Relaxed structures from a DFT study of S on O's site near the interface of amorphous HfO2 on monolayer MoS2

They can include metastable forms and reference structures, such as a clean host or a free molecule. Learned potentials proposed many of the starting structures, and made any amorphous part.

A periodic cell (H16Hf92Mo32O191S65, charge +3, net moment 1 μB), relaxed in HSE06+D3(BJ):
396
Lattice="12.6898 10.9897 0 -12.6898 10.9897 0 0 0 19.6023" pbc="T T T"
S 1.236 1.365 1.521
S -3.501 4.111 1.54
S -0.341 4.11 1.523
S 2.814 4.114 1.525
S -5.103 6.865 1.513
S -1.921 6.859 1.503
S 1.246 6.873 1.506
S 4.395 6.893 1.528
S 7.597 6.877 1.516
S -9.852 9.618 1.512
S -6.691 9.62 1.535
S -3.506 9.641 1.535
S -0.32 9.636 1.506
S 2.843 9.639 1.526
S 9.176 9.639 1.54
S -8.282 12.36 1.511
S -5.096 12.368 1.514
S 4.409 12.368 1.547
S 7.584 12.366 1.53
S -6.686 15.103 1.506
S -3.49 15.099 1.546
S 5.996 15.103 1.533
S -1.919 17.84 1.516
S 1.251 17.844 1.524
S 4.398 17.863 1.547
S -0.329 20.611 1.502
S 5.999 9.632 1.551
S -1.906 12.377 1.567
S 1.25 12.364 1.554
S 10.767 12.373 1.558
S -0.33 15.096 1.55
S 2.823 15.097 1.563
Mo -0.332 5.952 3.046
Mo 2.825 5.952 3.05
Mo 5.997 5.957 3.032
Mo -5.107 8.695 3.048
Mo -1.905 8.695 3.029
Mo 1.256 8.698 3.044
Mo -8.277 14.197 3.042
Mo -1.91 19.682 3.036
Mo 1.252 19.683 3.045
Mo -0.337 0.444 3.068
Mo -1.918 3.216 3.087
Mo 1.24 3.197 3.067
Mo -6.685 5.955 3.058
Mo -3.514 5.957 3.05
Mo -8.274 8.707 3.066
Mo 4.415 8.71 3.072
Mo 7.579 8.699 3.062
Mo -9.869 11.445 3.054
Mo -0.328 11.435 3.086
Mo 2.83 11.45 3.09
Mo -6.685 11.451 3.055
Mo -3.519 11.459 3.067
Mo 6 11.454 3.082
Mo 9.167 11.459 3.075
Mo -5.103 14.197 3.055
Mo -1.915 14.204 3.104
Mo 1.246 14.187 3.105
Mo 4.42 14.194 3.087
Mo 7.589 14.199 3.065
Mo -3.516 16.941 3.06
Mo -0.332 16.939 3.067
Mo 2.831 16.938 3.079
S -3.506 9.588 4.549
S 1.234 1.358 4.59
S -3.517 4.139 4.607
S -0.326 4.142 4.603
S 2.838 4.124 4.59
S -5.097 6.876 4.585
S -1.924 6.872 4.572
S 1.253 6.867 4.585
S 4.42 6.861 4.581
S 7.573 6.864 4.59
S -9.864 9.614 4.593
S -6.68 9.619 4.602
S -0.324 9.579 4.572
S 2.825 9.604 4.611
S 6.004 9.615 4.618
S 9.185 9.59 4.558
S -1.938 12.348 4.627
S 1.242 12.345 4.629
S -8.278 12.365 4.573
S -5.11 12.37 4.596
S 4.419 12.364 4.626
S 7.582 12.376 4.614
S 10.756 12.358 4.617
S -6.699 15.133 4.564
S -3.529 15.12 4.614
S -0.331 15.133 4.629
S 2.846 15.115 4.631
S 6.013 15.123 4.603
S -1.933 17.861 4.581
S 1.254 17.864 4.603
S 4.427 17.863 4.601
S -0.326 20.578 4.571
H -3.667 10.114 6.64
H 9.045 10.104 6.645
H -1.294 7.428 6.884
H -1.345 18.345 6.875
H -3.695 3.404 7.151
O -0.656 10.595 7.239
O -10.319 12.933 7.197
H -3.333 14.391 7.184
O 11.934 10.671 7.28
O 2.525 13.059 7.256
O -0.591 13.542 7.326
O -6.476 13.937 7.333
H 6.308 16.319 7.324
O -0.515 18.489 7.34
O -0.596 2.552 7.37
O -0.48 7.496 7.392
O -3.44 10.703 7.366
O 9.177 10.744 7.351
S -8.05 13.62 7.35
O -5.887 6.15 7.463
O 3.411 6.843 7.506
Hf -1.826 12.072 7.507
Hf 10.734 12.179 7.53
O 1.631 15.754 7.646
O 3.655 17.592 7.65
O 1.625 4.835 7.661
H -6.383 15.946 7.731
O 5.349 14.844 7.825
O -10.825 9.691 7.87
O 4.309 9.833 7.858
O -8.338 9.991 7.941
O 8.952 13.809 7.923
O -3.409 13.841 7.978
O 5.813 5.703 8.092
O 1.929 9.826 8.055
Hf 3.623 5.043 8.235
Hf 1.058 2.933 8.34
Hf -9.887 11.386 8.326
O 5.21 12.087 8.277
Hf 3.617 15.683 8.31
O -1.657 16.097 8.263
O -1.532 4.896 8.431
Hf 3.128 11.551 8.355
Hf 1.05 13.846 8.352
Hf -0.127 20.238 8.402
O -4.982 8.73 8.452
O 7.528 8.889 8.483
Hf 0.019 9.269 8.488
Hf 0.129 5.878 8.616
Hf -9.453 8.199 8.597
Hf 0.156 16.823 8.57
Hf 3.226 8.316 8.722
Hf 6.614 13.556 8.657
Hf -6.612 9.794 8.865
Hf 5.986 10.191 8.86
Hf -5.318 13.448 8.916
O -5.351 11.449 9.033
O 1.335 18.501 9.063
Hf -5.396 6.739 9.23
O 1.279 7.572 9.153
O 7.519 11.619 9.244
O 1.065 1.158 9.311
Hf 7.09 6.949 9.298
O 1.05 12.119 9.326
O 3.099 3.345 9.438
O -3.451 6.365 9.406
Hf -3.523 9.922 9.392
Hf 9.066 10.053 9.391
O -2.203 11.607 9.415
O 10.456 11.699 9.424
O -3.629 17.51 9.389
O -1.974 19.855 9.399
O -7.318 7.943 9.466
O -1.917 8.781 9.452
Hf -3.018 4.336 9.65
O -5.169 4.475 9.58
O 5.289 8.063 9.575
O 2.959 14.198 9.624
O -5.055 15.434 9.582
Hf -2.938 15.533 9.599
O 0.477 15.23 9.872
O 0.775 4.234 10.043
O 3.549 5.749 10.098
O 3.761 16.505 10.188
O -9.511 11.185 10.294
O 0.494 20.717 10.314
O 0.465 9.709 10.435
O 3.185 11.184 10.353
O -6.688 13.494 10.394
O -0.457 17.572 10.431
O -0.485 6.508 10.489
O 6.011 13.536 10.522
O -1.484 3.166 10.604
O -9.543 8.314 10.691
O -6.885 10.403 10.705
O -1.672 14.2 10.668
O 5.804 10.569 10.787
O -4.231 13.39 10.762
O 3.078 8.335 10.859
O -4.184 8.466 10.872
O 8.449 8.563 10.864
Hf -2.459 18.407 10.943
Hf -2.449 7.297 10.998
O 8.61 13.655 10.965
O -6.169 6.188 11.128
O 6.484 6.233 11.087
O -3.938 10.877 11.24
Hf -11.517 11.532 11.222
Hf 1.189 11.518 11.223
Hf 0.886 18.956 11.172
Hf 2.783 4.066 11.327
Hf 0.874 7.92 11.267
O 8.894 10.938 11.313
Hf -2.398 12.483 11.272
Hf 10.335 12.539 11.319
Hf 4.657 17.941 11.3
O -2.418 5.287 11.428
Hf 4.576 6.962 11.394
Hf 7.118 12.036 11.441
O -2.38 16.416 11.358
Hf -5.767 11.952 11.513
Hf 3.018 14.952 11.51
Hf -5.93 15.129 11.55
Hf 6.895 15.133 11.607
Hf -0.473 4.668 11.693
Hf -0.452 15.683 11.673
Hf -8.637 10.178 11.825
Hf 4.049 10.211 11.892
O 1.49 5.568 12
O 1.554 16.366 11.954
O 1.809 2.331 12.057
O 4.81 4.393 12.132
O 1.832 13.293 12.134
O -1.01 19.285 12.11
O -0.616 0.748 12.192
O -1.031 8.238 12.15
O -0.65 11.766 12.168
O 4.948 15.188 12.332
O -7.462 8.592 12.48
O 5.246 8.606 12.492
O -10.564 10.274 12.477
O 2.109 10.301 12.553
Hf -4.388 9.289 12.768
Hf 8.306 9.316 12.783
O -7.825 11.683 12.769
O -4.502 15.669 12.948
O -3.369 7.4 13.037
O 4.621 11.649 13.046
O 6.939 13.414 13.038
O -5.822 13.477 12.971
O -3.363 18.409 12.977
O 1.584 18.885 12.995
O -4.453 4.679 13.074
O 1.524 7.937 13.107
O 3.798 17.508 13.1
O 3.769 6.595 13.241
O 7.175 10.884 13.194
O -2.909 12.697 13.218
O -5.452 10.897 13.273
O 9.857 12.702 13.292
O -0.33 3.595 13.396
O -0.34 14.578 13.373
O 10.01 9.84 13.52
O -2.692 9.857 13.481
O 2.772 4.08 13.622
O -0.453 17.144 13.587
O -0.476 6.174 13.722
O 2.839 15.023 13.715
Hf 1.779 6.113 14.047
Hf 1.843 17.069 13.974
Hf -1.601 7.982 14.096
Hf -1.492 11.393 14.118
Hf -1.588 18.945 14.07
Hf 1.366 2.63 14.157
O -6.624 5.957 14.201
O 6.035 5.993 14.156
Hf 11.222 11.36 14.15
Hf 1.37 13.599 14.174
Hf -4.121 14.044 14.242
Hf -7.643 7.73 14.338
Hf 8.594 14.016 14.318
Hf 4.612 4.547 14.426
Hf -4.594 6.298 14.436
Hf 5.091 7.826 14.374
O -5.489 8.322 14.394
O 7.236 8.325 14.389
Hf 1.626 9.495 14.444
Hf -4.605 17.293 14.36
Hf 1.65 20.452 14.376
O -0.415 9.657 14.532
Hf -6.752 11.915 14.476
Hf 5.95 11.882 14.476
Hf 4.696 15.458 14.482
O -0.383 20.592 14.528
O -10.922 11.552 14.641
O 1.751 11.559 14.723
O -9.077 9.141 14.796
O 3.576 9.107 14.883
O -7.918 13.515 15.055
Hf -1.078 15.789 15.133
O -2.663 17.166 15.092
Hf -1.094 4.811 15.249
O -2.648 6.209 15.188
O 4.833 13.489 15.169
O -0.195 1.754 15.349
O -0.215 12.779 15.339
O 0.984 15.579 15.313
O 1.42 18.543 15.339
O 0.961 4.571 15.355
O 1.324 7.57 15.434
O -2.471 14.285 15.395
O -2.448 3.279 15.479
O -4.832 4.546 15.542
O 3.403 5.801 15.521
O -5.152 12.817 15.482
O -4.854 15.547 15.452
O 3.511 16.883 15.451
O 5.75 10.261 15.637
O 7.567 12.792 15.556
O -6.98 10.354 15.659
O 10.226 11.531 15.811
O -2.481 11.572 15.785
O -2.686 8.731 15.869
O 9.986 8.718 15.862
O 2.294 2.617 16.099
O 2.293 13.608 16.136
O -0.671 17.607 16.307
O 7.889 6.942 16.443
O -7.419 7.846 16.352
O 5.275 7.801 16.401
O -4.816 6.963 16.494
O -7.381 15.508 16.54
O -0.675 6.506 16.551
Hf -5.592 8.921 16.583
Hf 7.112 8.908 16.625
O -11.008 9.688 16.604
O 5.316 15.516 16.608
O 1.666 9.702 16.69
Hf -11.368 11.721 16.701
Hf -8.762 9.538 16.831
Hf 1.311 11.739 16.753
Hf 3.915 9.521 16.888
Hf -1.439 13.113 17.017
Hf -1.412 2.076 17.053
O -4.579 10.558 17.091
Hf -8.426 13.477 17.058
Hf 4.264 13.462 17.126
O -0.84 15.121 17.116
Hf -2.482 18.105 17.084
O -0.811 4.056 17.198
Hf -2.487 7.152 17.152
O 8.117 10.542 17.155
Hf 0.854 18.743 17.211
Hf 1.264 3.991 17.32
Hf 0.85 7.738 17.312
Hf -2.398 10.226 17.333
Hf 10.297 10.189 17.347
O -9.316 11.541 17.27
O 3.37 11.541 17.326
Hf 1.246 15.006 17.292
Hf -5.456 16.074 17.287
Hf -5.453 5.088 17.356
O 12.114 11.106 17.403
O -0.599 11.16 17.399
Hf 3.829 17.007 17.447
Hf 3.828 5.997 17.473
Hf -4.908 12.562 17.465
Hf 7.787 12.558 17.531
O 3.086 7.924 17.825
O 1.64 16.949 17.821
O 3.089 18.929 17.78
O 1.678 5.923 17.892
O -1.055 8.512 17.946
O -6.852 12.586 17.858
O 5.836 12.558 17.918
O -1.05 19.432 17.927
O 0.606 2.198 18.009
O 3.298 3.997 18.047
O 0.543 13.25 18.009
O 3.268 15.03 18.042
O -7.011 9.492 18.121
O 5.682 9.504 18.142
O -4.814 14.442 18.076
O -3.499 5.683 18.243
O 8.986 8.515 18.224
O -3.709 8.574 18.24
O -2.923 12.281 18.163
O 9.787 12.259 18.191
O 7.848 14.438 18.161
O -3.502 16.662 18.201
O 5.712 6.031 18.51
O -7.001 6.112 18.51
H -6.834 10.368 18.485
H 5.855 10.391 18.482
H -3.141 15.88 18.625
H -3.121 4.913 18.674
H -6.835 6.864 19.083
H 5.89 6.71 19.164
H 8.875 8.385 19.167
H -3.828 8.508 19.189

A periodic cell (H16Hf92Mo32O191S65, charge +2), relaxed in HSE06+D3(BJ):
396
Lattice="12.6898 10.9897 0 -12.6898 10.9897 0 0 0 19.6023" pbc="T T T"
S 1.183 1.357 1.516
S -0.39 4.104 1.527
S 2.758 4.107 1.505
S -5.139 6.854 1.514
S -1.964 6.853 1.509
S 1.197 6.868 1.503
S 4.344 6.89 1.507
S 7.563 6.878 1.502
S -9.899 9.601 1.496
S -6.731 9.603 1.519
S -3.546 9.63 1.535
S -0.365 9.628 1.51
S 2.797 9.633 1.524
S -8.328 12.342 1.474
S -5.133 12.354 1.49
S 4.37 12.358 1.549
S 7.549 12.358 1.543
S -6.731 15.095 1.466
S -3.524 15.095 1.526
S -0.369 15.089 1.546
S 5.958 15.09 1.536
S -1.956 17.839 1.515
S 1.208 17.836 1.521
S 4.357 17.846 1.537
S -0.375 20.607 1.509
S -3.541 4.102 1.551
S 5.959 9.627 1.55
S 9.137 9.638 1.553
S -1.945 12.367 1.564
S 1.208 12.354 1.556
S 10.725 12.366 1.574
S 2.781 15.085 1.562
Mo -0.375 5.946 3.049
Mo 2.783 5.941 3.035
Mo 5.952 5.948 2.998
Mo -5.15 8.688 3.043
Mo -1.948 8.689 3.036
Mo 1.213 8.691 3.046
Mo -9.907 11.436 3.03
Mo -6.733 11.444 3.026
Mo -8.323 14.181 3.003
Mo -5.148 14.191 3.021
Mo -3.558 16.932 3.048
Mo -1.952 19.675 3.044
Mo 1.21 19.675 3.042
Mo -0.375 0.438 3.078
Mo -1.958 3.21 3.099
Mo 1.199 3.189 3.061
Mo -6.726 5.946 3.056
Mo -3.555 5.951 3.058
Mo -8.316 8.696 3.051
Mo 4.372 8.701 3.064
Mo 7.537 8.69 3.062
Mo -0.371 11.429 3.089
Mo 2.789 11.441 3.091
Mo 5.96 11.445 3.087
Mo -3.564 11.453 3.059
Mo 9.129 11.452 3.094
Mo -1.96 14.197 3.095
Mo 1.204 14.179 3.104
Mo 4.378 14.185 3.087
Mo 7.549 14.192 3.075
Mo -0.374 16.931 3.065
Mo 2.789 16.929 3.073
S -3.556 9.588 4.548
S -8.322 12.357 4.547
S -6.753 15.12 4.51
S 1.215 1.351 4.588
S -3.559 4.134 4.617
S -0.358 4.136 4.607
S 2.812 4.107 4.572
S 4.383 6.843 4.563
S 7.522 6.842 4.574
S -5.143 6.874 4.585
S -1.964 6.867 4.58
S 1.22 6.855 4.582
S -9.899 9.612 4.579
S -6.728 9.621 4.585
S -0.366 9.573 4.577
S 2.787 9.593 4.609
S 5.959 9.599 4.617
S 9.138 9.576 4.57
S -1.987 12.346 4.625
S 1.2 12.338 4.631
S -5.167 12.372 4.574
S 4.377 12.355 4.628
S 7.537 12.368 4.627
S 10.725 12.354 4.634
S -3.585 15.107 4.594
S -0.378 15.124 4.625
S 2.803 15.109 4.629
S 5.968 15.119 4.605
S -1.979 17.846 4.58
S 1.214 17.856 4.599
S 4.385 17.859 4.592
S -0.363 20.567 4.576
H -3.682 10.12 6.645
H 9.082 10.163 6.64
H -1.288 7.4 6.919
H -1.367 18.307 6.908
H -3.632 3.406 7.149
O -5.885 14.488 7.096
O -10.14 12.887 7.25
H -3.515 14.312 7.232
O -0.675 10.605 7.26
O 11.986 10.671 7.299
O 2.534 13.052 7.255
O -0.587 13.533 7.326
S -7.476 13.962 7.279
H 6.311 16.325 7.329
O -0.525 18.457 7.347
O -0.482 2.557 7.382
O -0.456 7.482 7.394
O -3.449 10.708 7.369
O 9.242 10.783 7.357
O -5.886 6.159 7.463
O 3.487 6.82 7.529
Hf -1.853 12.091 7.526
Hf 10.823 12.208 7.552
O 1.631 15.736 7.647
O 3.671 17.564 7.634
O 1.719 4.832 7.662
H -6.257 16.101 7.679
O -10.825 9.612 7.842
O 5.359 14.838 7.817
O 4.324 9.829 7.857
O -8.337 9.97 7.946
O 9.021 13.823 7.929
O 1.942 9.808 8.04
O 5.924 5.834 8.104
O -3.444 13.814 8.06
Hf 1.213 2.929 8.327
Hf 3.759 5.01 8.257
Hf -9.911 11.306 8.335
O 5.216 12.088 8.282
Hf 1.054 13.83 8.349
Hf 3.621 15.661 8.304
O -1.654 16.064 8.293
O -1.521 4.921 8.415
Hf 3.133 11.536 8.351
Hf -0.122 20.206 8.406
O -4.994 8.754 8.456
O 7.55 8.925 8.48
Hf 0.03 9.262 8.473
Hf 0.184 5.846 8.609
Hf 0.151 16.796 8.578
Hf 3.256 19.148 8.602
Hf 3.256 8.296 8.722
Hf 6.625 13.556 8.659
Hf -6.607 9.839 8.873
Hf 5.994 10.196 8.873
Hf -5.497 13.552 8.866
O -5.409 11.515 9.003
O 1.311 7.552 9.146
O 1.349 18.46 9.076
Hf -5.398 6.76 9.227
O 7.534 11.633 9.241
O 1.084 1.143 9.309
O 1.062 12.105 9.321
O -3.454 6.377 9.398
Hf 7.126 6.995 9.351
O -1.919 8.785 9.44
Hf -3.517 9.933 9.387
Hf 9.09 10.072 9.38
O -2.189 11.599 9.427
O 10.496 11.705 9.435
O -3.606 17.496 9.389
O -1.968 19.848 9.397
O 3.124 3.362 9.465
O -7.318 7.947 9.473
Hf -2.999 4.354 9.625
O -5.159 4.472 9.569
O 5.309 8.113 9.618
O 2.972 14.187 9.627
Hf -2.967 15.492 9.606
O -5.086 15.463 9.667
O 0.499 15.209 9.887
O 0.784 4.236 10.024
O 3.633 5.742 10.12
O 3.76 16.506 10.177
O -9.493 11.165 10.299
O 3.189 11.18 10.347
O 0.518 20.699 10.309
O 0.477 9.697 10.423
O -0.459 17.557 10.436
O -0.469 6.511 10.471
O -6.732 13.531 10.497
O 6.02 13.541 10.521
O -1.48 3.179 10.599
O -9.543 8.296 10.701
O -6.864 10.403 10.729
O -1.666 14.194 10.664
O 5.816 10.598 10.799
O -4.253 13.408 10.751
O 3.085 8.33 10.87
O -4.177 8.472 10.865
O 8.453 8.56 10.855
Hf -2.455 18.388 10.937
Hf -2.437 7.306 10.982
O 8.617 13.658 10.969
O -6.158 6.189 11.121
O 6.505 6.273 11.147
O -3.944 10.885 11.224
Hf -11.501 11.532 11.223
Hf 1.179 11.511 11.22
Hf 0.901 18.934 11.172
Hf 2.817 4.076 11.325
Hf 0.897 7.909 11.256
O 8.91 10.94 11.306
Hf -2.432 12.494 11.265
Hf 10.35 12.553 11.317
Hf 4.663 17.935 11.301
O -2.403 5.3 11.417
Hf 4.597 6.975 11.422
Hf 7.141 12.048 11.44
O -2.385 16.399 11.368
Hf -5.758 11.991 11.494
Hf 3.01 14.958 11.503
Hf -5.92 15.146 11.593
Hf 6.905 15.139 11.597
Hf -0.458 4.676 11.672
Hf -0.458 15.673 11.668
Hf -8.621 10.177 11.838
Hf 4.054 10.219 11.888
O 1.511 5.584 11.987
O 1.552 16.382 11.954
O 1.826 2.332 12.057
O -1.02 8.237 12.141
O 1.83 13.293 12.131
O -1.005 19.278 12.104
O -0.603 0.754 12.191
O 4.819 4.426 12.188
O -0.658 11.769 12.157
O 4.949 15.2 12.319
O -7.451 8.582 12.482
O 5.26 8.636 12.512
O -10.555 10.275 12.482
O 2.112 10.307 12.552
Hf -4.393 9.301 12.755
Hf 8.311 9.318 12.776
O -7.846 11.686 12.796
O -3.366 7.409 13.029
O 6.94 13.424 13.038
O -5.806 13.481 13.011
O -4.479 15.677 12.989
O -3.36 18.412 12.978
O 1.588 18.89 13.002
O -4.444 4.686 13.067
O 1.526 7.944 13.108
O 4.612 11.648 13.062
O 3.801 17.507 13.105
O 7.191 10.895 13.193
O -2.908 12.708 13.223
O 3.781 6.624 13.273
O -5.449 10.911 13.264
O 9.865 12.708 13.29
O -0.316 3.608 13.383
O -0.333 14.586 13.38
O 10.014 9.846 13.515
O -2.692 9.866 13.467
O 2.772 4.094 13.632
O -0.443 17.156 13.61
O -0.464 6.185 13.723
O 2.841 15.027 13.709
Hf 1.786 6.121 14.048
Hf 1.842 17.073 13.977
Hf 1.375 2.638 14.15
Hf -1.597 7.989 14.08
Hf -1.49 11.398 14.106
Hf 11.229 11.367 14.146
Hf -1.584 18.955 14.058
O -6.615 5.958 14.195
O 6.045 6.012 14.193
Hf 1.375 13.601 14.171
Hf -7.639 7.729 14.339
Hf -4.113 14.048 14.267
Hf 8.601 14.024 14.311
Hf 4.615 4.563 14.439
Hf -4.585 6.308 14.427
Hf 5.109 7.854 14.388
O -5.484 8.328 14.39
O 7.258 8.339 14.401
Hf 1.63 9.499 14.442
Hf -4.594 17.3 14.379
Hf 1.655 20.457 14.378
O -0.411 9.663 14.525
Hf -6.739 11.93 14.471
Hf 5.957 11.886 14.469
Hf 4.699 15.465 14.472
O -0.378 20.6 14.518
O -10.915 11.556 14.643
O 1.76 11.562 14.722
O -9.071 9.14 14.796
O 3.577 9.115 14.897
O -7.905 13.531 15.066
Hf -1.067 15.798 15.149
O -2.645 17.185 15.106
Hf -1.086 4.82 15.242
O -2.641 6.218 15.179
O 4.845 13.498 15.164
O -0.188 1.763 15.341
O -0.206 12.779 15.338
O 0.994 15.582 15.319
O 1.415 18.547 15.346
O 0.963 4.578 15.354
O 1.332 7.575 15.437
O -2.455 14.291 15.41
O -2.441 3.288 15.471
O -4.82 4.554 15.537
O 3.395 5.794 15.544
O -5.145 12.826 15.511
O -4.835 15.558 15.481
O 3.518 16.887 15.452
O 5.761 10.258 15.625
O 7.577 12.8 15.552
O -6.97 10.36 15.656
O 10.235 11.539 15.808
O -2.472 11.574 15.78
O -2.683 8.74 15.863
O 10.013 8.727 15.866
O 2.303 2.624 16.098
O 2.305 13.611 16.134
O 5.28 7.815 16.416
O -7.409 7.85 16.353
O -0.653 17.58 16.36
O -4.807 6.971 16.489
O 7.9 6.959 16.463
O -0.67 6.509 16.552
Hf -5.585 8.933 16.575
Hf 7.119 8.921 16.631
O -10.999 9.695 16.604
O -7.371 15.518 16.563
O 5.326 15.525 16.602
O 1.668 9.706 16.697
Hf -11.356 11.73 16.698
Hf -8.753 9.545 16.826
Hf 1.319 11.741 16.751
Hf 3.916 9.523 16.897
Hf -1.402 2.086 17.046
Hf -1.428 13.113 17.017
Hf -2.482 7.159 17.145
O -4.574 10.567 17.101
Hf -8.417 13.487 17.063
Hf 4.274 13.465 17.12
O -0.822 15.111 17.128
Hf -2.464 18.117 17.096
O -0.807 4.063 17.195
O 8.129 10.55 17.155
Hf 0.87 18.743 17.222
Hf 1.271 3.999 17.317
Hf -5.445 5.096 17.349
Hf 0.853 7.741 17.314
Hf -2.393 10.232 17.326
Hf 10.313 10.198 17.345
O -9.307 11.547 17.268
O 3.378 11.545 17.326
Hf 1.261 15.006 17.296
Hf -5.448 16.086 17.307
O 12.126 11.117 17.399
O -0.592 11.163 17.401
Hf 3.841 17.01 17.447
Hf 3.832 5.999 17.486
Hf -4.908 12.57 17.489
Hf 7.8 12.567 17.524
O 3.087 7.93 17.836
O 1.666 16.947 17.83
O 3.099 18.935 17.777
O 1.678 5.928 17.903
O -1.051 8.518 17.942
O -6.854 12.589 17.876
O 5.848 12.555 17.911
O -1.028 19.45 17.93
O 0.613 2.207 18.005
O 0.565 13.247 18.014
O 3.286 15.028 18.043
O 3.3 4.001 18.055
O -7.004 9.504 18.116
O 5.687 9.535 18.142
O -4.818 14.451 18.102
O -3.489 5.687 18.236
O 9.014 8.533 18.236
O -3.7 8.577 18.236
O -2.915 12.29 18.163
O 9.797 12.274 18.187
O 7.848 14.446 18.159
O -3.483 16.667 18.205
O -6.99 6.116 18.511
O 5.718 6.053 18.52
H -6.832 10.384 18.473
H 5.854 10.434 18.46
H -3.12 15.888 18.63
H -3.11 4.916 18.664
H -6.821 6.865 19.087
H 5.895 6.739 19.167
H 8.909 8.42 19.183
H -3.813 8.527 19.188
